Simulation summary

baddeleyite (zirconia), C replacing O neighboring Ti replacing Zr, charge +1, spin 1/2, on the O site with 3 Zr at a mean 2.09 Å, about C1 symmetry, nucleus: Ti with 1 C at 1.97 Å and 6 O at 1.98 to 2.28 Å, part of the defect, 1.97 Å from the atom with the most spin; PBEsol on HSE06 geometries (remark: not checked against measurements; this charge is never the stable one; the sign means little, as η is near 1); ⁴⁷Ti quadrupolar coupling constant 30.8 MHz
rutile titanium dioxide (P4_2/mnm), Ga replacing Ti neighboring a vacancy on the O sublattice, charge 0, spin 1/2, about C1 symmetry, nucleus: Ti with 6 O at 2.00 to 2.02 Å, with the most spin; DD-PBE0 on HSE06 geometries (remark: not checked against measurements; the defect's images may have set the spin's place); ⁴⁷Ti quadrupolar coupling constant 27.2 MHz
m-hafnium oxide, Ti replacing Hf neighboring Zr replacing Hf, charge -2, spin 1, about C1 symmetry, nucleus: Ti with 7 O at 2.14 to 2.34 Å, part of the defect and with the most spin; r2SCAN on HSE06 geometries (remark: not checked against measurements); ⁴⁷Ti quadrupolar coupling constant -19.7 MHz
tetragonal strontium titanate (I4/mcm), Pt replacing Ti, charge -1, spin 1/2, about C1 symmetry, nucleus: Ti with 6 O at 1.79 to 2.03 Å, 3.93 Å from the atom with the most spin; DD-PBE0 on HSE06 geometries (remark: not checked against measurements; some of the distortion may be the host's own); ⁴⁷Ti quadrupolar coupling constant -26.6 MHz
beta-silicon nitride (P6_3/m), antisite Si on the N sublattice neighboring Ti replacing Si, charge 0, spin 1/2, on the N site with 3 Si at a mean 1.73 Å, about Cs symmetry, nucleus: Ti with 4 N at 2.15 to 2.52 Å and 1 Si at 2.32 Å, part of the defect and with the most spin; DFT-HSE06 (remark: not checked against measurements); ⁴⁷Ti quadrupolar coupling constant 66.3 MHz; EFG asymmetry parameter η 0.69